Formula; System; Method; Remark; Activation barrier from the separately adsorbed reactants [eV]
SiH4 + F → SiH3 + HF reaction with all species adsorbed on Mo(111); -; rev-vdW-DF2; "this method missed its lab check; the barrier may be far too high, as the path may not begin at the reactant's lowest pose; probably too high; only an estimate, as no saddle converged"; 0.52
the reaction Ru(dmbd)(CO)3* + O* → Ru(CO)3* + CH3C(CH2)C(CH2)(CH3)O* on Ru(10-11); dmbd: 2,3-dimethylbutadiene; rev-vdW-DF2; "this method missed its lab check; a much lower path may exist"; 2.24
the reaction cyclo[C(CCH)CCHCHCH]* + O* → cyclo[C(CCH)CCCHCH]* + OH* on Ir(211); -; rev-vdW-DF2; "this method missed its lab check; the barrier may be too low, as DFT didn't follow the whole path"; 1.90
H2O + Cl → HCl + OH reaction with all species adsorbed on Rh(111); -; RPBE//rev-vdW-DF2; "only an estimate, as no saddle converged; the top lies below the separated reactants or products"; 1.30